Calculated properties

- gas-phase reaction TaCl5 + H2S → TaCl4(SH) + HCl: transition-state theory on r2SCAN-D4//PBE0-D3(BJ) (remark: not checked against measurements; the saddle lies below the separated products; the barrier from the reactants' complex may be much higher) log10 of the pseudo-first-order rate coefficient (s⁻¹) at 200 °C under 100 Pa of the co-reactant 0.6, log10 of the pseudo-first-order rate coefficient (s⁻¹) at 300 °C under 100 Pa of the co-reactant 1.0, log10 of the pseudo-first-order rate coefficient (s⁻¹) at 400 °C under 100 Pa of the co-reactant 1.3
- gas-phase reaction SiBr4 + H2O → SiBr3(OH) + HBr: transition-state theory on ωB97M(2)//PBE0-D3(BJ) (remark: not checked against measurements; the barrier from the reactants' complex may be much higher) log10 of the pseudo-first-order rate coefficient (s⁻¹) at 200 °C under 100 Pa of the co-reactant -6.5, log10 of the pseudo-first-order rate coefficient (s⁻¹) at 300 °C under 100 Pa of the co-reactant -4.8, log10 of the pseudo-first-order rate coefficient (s⁻¹) at 400 °C under 100 Pa of the co-reactant -3.6
- gas-phase reaction SiMe2Cl2 + H2O → SiMeCl2(OH) + CH4: transition-state theory on ωB97M(2)//PBE0-D3(BJ) (remark: not checked against measurements; the barrier from the reactants' complex may be much higher) log10 of the pseudo-first-order rate coefficient (s⁻¹) at 200 °C under 100 Pa of the co-reactant -19.4, log10 of the pseudo-first-order rate coefficient (s⁻¹) at 300 °C under 100 Pa of the co-reactant -15.6, log10 of the pseudo-first-order rate coefficient (s⁻¹) at 400 °C under 100 Pa of the co-reactant -13.0
- gas-phase reaction SiMe2Cl2 + HF → SiMeFCl2 + CH4: transition-state theory on ωB97M-V//PBE0-D3(BJ) (remark: not checked against measurements; the barrier from the reactants' complex may be much higher) log10 of the pseudo-first-order rate coefficient (s⁻¹) at 200 °C under 100 Pa of the co-reactant -14.2, log10 of the pseudo-first-order rate coefficient (s⁻¹) at 300 °C under 100 Pa of the co-reactant -11.3, log10 of the pseudo-first-order rate coefficient (s⁻¹) at 400 °C under 100 Pa of the co-reactant -9.2
- gas-phase reaction V(NEt2)4 + H2O → V(NEt2)3(OH) + HNEt2: transition-state theory on ωB97M-V//PBE0-D3(BJ) (remark: not checked against measurements; the barrier from the reactants' complex may be much higher) log10 of the pseudo-first-order rate coefficient (s⁻¹) at 200 °C under 100 Pa of the co-reactant -2.2, log10 of the pseudo-first-order rate coefficient (s⁻¹) at 300 °C under 100 Pa of the co-reactant -1.5, log10 of the pseudo-first-order rate coefficient (s⁻¹) at 400 °C under 100 Pa of the co-reactant -1.0
- gas-phase reaction Sn(dmamp)2 + NH3 → Sn(NH2)(dmamp) + Hdmamp, dmamp: 1-dimethylamino-2-methyl-2-propoxo: transition-state theory on PBE0-D3(BJ) (remark: not checked against measurements; the saddle lies below the separated products; the barrier from the reactants' complex may be much higher) log10 of the pseudo-first-order rate coefficient (s⁻¹) at 200 °C under 100 Pa of the co-reactant -3.2, log10 of the pseudo-first-order rate coefficient (s⁻¹) at 300 °C under 100 Pa of the co-reactant -2.3, log10 of the pseudo-first-order rate coefficient (s⁻¹) at 400 °C under 100 Pa of the co-reactant -1.6
- gas-phase reaction IrCp(chd) + NH3 → Ir(NH2)(chd) + CpH, chd: 1,3-cyclohexadiene: transition-state theory on CCSD(T)//PBE0-D3(BJ) (remark: not checked against measurements; the saddle lies below the separated products; the barrier from the reactants' complex may be much higher) log10 of the pseudo-first-order rate coefficient (s⁻¹) at 200 °C under 100 Pa of the co-reactant -16.2, log10 of the pseudo-first-order rate coefficient (s⁻¹) at 300 °C under 100 Pa of the co-reactant -13.0, log10 of the pseudo-first-order rate coefficient (s⁻¹) at 400 °C under 100 Pa of the co-reactant -10.7
- gas-phase reaction MoBr4 + NH3 → MoBr3(NH2) + HBr: transition-state theory on r2SCAN-D4//PBE0-D3(BJ) (remark: not checked against measurements; the barrier from the reactants' complex may be much higher) log10 of the pseudo-first-order rate coefficient (s⁻¹) at 200 °C under 100 Pa of the co-reactant -3.9, log10 of the pseudo-first-order rate coefficient (s⁻¹) at 300 °C under 100 Pa of the co-reactant -2.5, log10 of the pseudo-first-order rate coefficient (s⁻¹) at 400 °C under 100 Pa of the co-reactant -1.6
- the gas-phase reaction TiCp2Cl2 + H2O → TiCpCl2(OH) + CpH: transition-state theory on PBE0-D3(BJ) (remark: not checked against measurements; the barrier from the reactants' complex may be much higher) log10 of the pseudo-first-order rate coefficient (s⁻¹) at 200 °C under 100 Pa of the co-reactant -6.8, log10 of the pseudo-first-order rate coefficient (s⁻¹) at 300 °C under 100 Pa of the co-reactant -5.1, log10 of the pseudo-first-order rate coefficient (s⁻¹) at 400 °C under 100 Pa of the co-reactant -3.9
- gas-phase reaction Cr(hfac)3 + H2O → Cr(OH)(hfac)2 + Hhfac, hfac: hexafluoroacetylacetonato: transition-state theory on PBE0-D3(BJ) (remark: not checked against measurements; the saddle lies below the separated products; the barrier from the reactants' complex may be much higher) log10 of the pseudo-first-order rate coefficient (s⁻¹) at 200 °C under 100 Pa of the co-reactant -8.2, log10 of the pseudo-first-order rate coefficient (s⁻¹) at 300 °C under 100 Pa of the co-reactant -6.3, log10 of the pseudo-first-order rate coefficient (s⁻¹) at 400 °C under 100 Pa of the co-reactant -4.9
- gas-phase reaction MoO2Cl2 + SiH4 → MoO2HCl + SiH3Cl: transition-state theory on ωB97M-V//PBE0-D3(BJ) (remark: not checked against measurements) log10 of the pseudo-first-order rate coefficient (s⁻¹) at 200 °C under 100 Pa of the co-reactant -9.1, log10 of the pseudo-first-order rate coefficient (s⁻¹) at 300 °C under 100 Pa of the co-reactant -7.0, log10 of the pseudo-first-order rate coefficient (s⁻¹) at 400 °C under 100 Pa of the co-reactant -5.5
- gas-phase reaction ZnI2 + HF → ZnFI + HI: transition-state theory on ωB97M-V//PBE0-D3(BJ) (remark: not checked against measurements; the saddle lies below the separated products; the barrier from the reactants' complex may be much higher) log10 of the pseudo-first-order rate coefficient (s⁻¹) at 200 °C under 100 Pa of the co-reactant -2.6, log10 of the pseudo-first-order rate coefficient (s⁻¹) at 300 °C under 100 Pa of the co-reactant -1.4, log10 of the pseudo-first-order rate coefficient (s⁻¹) at 400 °C under 100 Pa of the co-reactant -0.5
- gas-phase reaction IrCp(chd) + H2 → IrH(chd) + CpH, chd: 1,3-cyclohexadiene: transition-state theory on CCSD(T)//PBE0-D3(BJ) (remark: not checked against measurements; the saddle lies below the separated products; oxidative addition wasn't searched) log10 of the pseudo-first-order rate coefficient (s⁻¹) at 200 °C under 100 Pa of the co-reactant -16.7, log10 of the pseudo-first-order rate coefficient (s⁻¹) at 300 °C under 100 Pa of the co-reactant -12.0, log10 of the pseudo-first-order rate coefficient (s⁻¹) at 400 °C under 100 Pa of the co-reactant -8.7
- gas-phase reaction Sn(NEtMe)4 + H2O → Sn(NEtMe)3(OH) + HNEtMe: transition-state theory on ωB97M-V//PBE0-D3(BJ) (remark: not checked against measurements; the reactants first form a complex; the barrier from the reactants' complex may be much higher) log10 of the pseudo-first-order rate coefficient (s⁻¹) at 200 °C under 100 Pa of the co-reactant 1.0, log10 of the pseudo-first-order rate coefficient (s⁻¹) at 300 °C under 100 Pa of the co-reactant 1.1, log10 of the pseudo-first-order rate coefficient (s⁻¹) at 400 °C under 100 Pa of the co-reactant 1.2
- gas-phase reaction SiMe3(OEt) + NH3 → SiMe2(NH2)(OEt) + CH4: transition-state theory on PBE0-D3(BJ) (remark: not checked against measurements; the barrier from the reactants' complex may be much higher) log10 of the pseudo-first-order rate coefficient (s⁻¹) at 200 °C under 100 Pa of the co-reactant -18.5, log10 of the pseudo-first-order rate coefficient (s⁻¹) at 300 °C under 100 Pa of the co-reactant -14.8, log10 of the pseudo-first-order rate coefficient (s⁻¹) at 400 °C under 100 Pa of the co-reactant -12.2
- gas-phase reaction Ti(OtBu)4 + H2S → Ti(OtBu)3(SH) + tBuOH: transition-state theory on PBE0-D3(BJ) (remark: not checked against measurements; the saddle lies below the separated products; the barrier from the reactants' complex may be much higher) log10 of the pseudo-first-order rate coefficient (s⁻¹) at 200 °C under 100 Pa of the co-reactant -1.5, log10 of the pseudo-first-order rate coefficient (s⁻¹) at 300 °C under 100 Pa of the co-reactant -1.0, log10 of the pseudo-first-order rate coefficient (s⁻¹) at 400 °C under 100 Pa of the co-reactant -0.6
- gas-phase reaction AsH3 + HF → AsH2F + H2: transition-state theory on PBE0-D3(BJ) (remark: not checked against measurements; the barrier from the reactants' complex may be much higher) log10 of the pseudo-first-order rate coefficient (s⁻¹) at 200 °C under 100 Pa of the co-reactant -19.9, log10 of the pseudo-first-order rate coefficient (s⁻¹) at 300 °C under 100 Pa of the co-reactant -15.6, log10 of the pseudo-first-order rate coefficient (s⁻¹) at 400 °C under 100 Pa of the co-reactant -12.7
- gas-phase reaction InMe2(dmp) + NH3 → InMe2(NH2) + NMe2Pr, dmp: 3-dimethylaminopropyl: transition-state theory on PBE0-D3(BJ) (remark: not checked against measurements; the barrier from the reactants' complex may be much higher) log10 of the pseudo-first-order rate coefficient (s⁻¹) at 200 °C under 100 Pa of the co-reactant -9.3, log10 of the pseudo-first-order rate coefficient (s⁻¹) at 300 °C under 100 Pa of the co-reactant -7.2, log10 of the pseudo-first-order rate coefficient (s⁻¹) at 400 °C under 100 Pa of the co-reactant -5.8
- the gas-phase reaction Rh(EtCp)(C2H4)2 + NH3 → Rh(NH2)(C2H4)2 + EtCpH: transition-state theory on PBE0-D3(BJ) (remark: not checked against measurements; the saddle lies below the separated products; the barrier from the reactants' complex may be much higher) log10 of the pseudo-first-order rate coefficient (s⁻¹) at 200 °C under 100 Pa of the co-reactant -15.4, log10 of the pseudo-first-order rate coefficient (s⁻¹) at 300 °C under 100 Pa of the co-reactant -12.4, log10 of the pseudo-first-order rate coefficient (s⁻¹) at 400 °C under 100 Pa of the co-reactant -10.2
- gas-phase reaction Sr(C5Me5)2 + NH3 → Sr(C5Me5)(NH2) + C5Me5H: transition-state theory on ωB97M-V//PBE0-D3(BJ) (remark: not checked against measurements; the saddle lies below the separated products; the barrier from the reactants' complex may be much higher) log10 of the pseudo-first-order rate coefficient (s⁻¹) at 200 °C under 100 Pa of the co-reactant -5.0, log10 of the pseudo-first-order rate coefficient (s⁻¹) at 300 °C under 100 Pa of the co-reactant -3.7, log10 of the pseudo-first-order rate coefficient (s⁻¹) at 400 °C under 100 Pa of the co-reactant -2.7
- the gas-phase reaction AsI3 + H2O → AsI2(OH) + HI: transition-state theory on r2SCAN-D4//PBE0-D3(BJ) (remark: not checked against measurements; the barrier from the reactants' complex may be much higher) log10 of the pseudo-first-order rate coefficient (s⁻¹) at 200 °C under 100 Pa of the co-reactant -3.9, log10 of the pseudo-first-order rate coefficient (s⁻¹) at 300 °C under 100 Pa of the co-reactant -2.7, log10 of the pseudo-first-order rate coefficient (s⁻¹) at 400 °C under 100 Pa of the co-reactant -1.8
- gas-phase reaction Rh(EtCp)(chd) + H2 → RhH(chd) + EtCpH, chd: 1,3-cyclohexadiene: transition-state theory on CCSD(T)//PBE0-D3(BJ) (remark: not checked against measurements; the saddle lies below the separated products; oxidative addition wasn't searched) log10 of the pseudo-first-order rate coefficient (s⁻¹) at 200 °C under 100 Pa of the co-reactant -17.4, log10 of the pseudo-first-order rate coefficient (s⁻¹) at 300 °C under 100 Pa of the co-reactant -13.5, log10 of the pseudo-first-order rate coefficient (s⁻¹) at 400 °C under 100 Pa of the co-reactant -10.9
- gas-phase reaction SiMe3(NEt2) + NH3 → SiMe2(NH2)(NEt2) + CH4: transition-state theory on r2SCAN-D4//PBE0-D3(BJ) (remark: not checked against measurements; the barrier from the reactants' complex may be much higher) log10 of the pseudo-first-order rate coefficient (s⁻¹) at 200 °C under 100 Pa of the co-reactant -20.9, log10 of the pseudo-first-order rate coefficient (s⁻¹) at 300 °C under 100 Pa of the co-reactant -16.9, log10 of the pseudo-first-order rate coefficient (s⁻¹) at 400 °C under 100 Pa of the co-reactant -14.1
- gas-phase reaction BiCl3 + HF → BiFCl2 + HCl: transition-state theory on ωB97M-V//PBE0-D3(BJ) (remark: not checked against measurements; the barrier from the reactants' complex may be much higher) log10 of the pseudo-first-order rate coefficient (s⁻¹) at 200 °C under 100 Pa of the co-reactant -1.1, log10 of the pseudo-first-order rate coefficient (s⁻¹) at 300 °C under 100 Pa of the co-reactant -0.3, log10 of the pseudo-first-order rate coefficient (s⁻¹) at 400 °C under 100 Pa of the co-reactant 0.2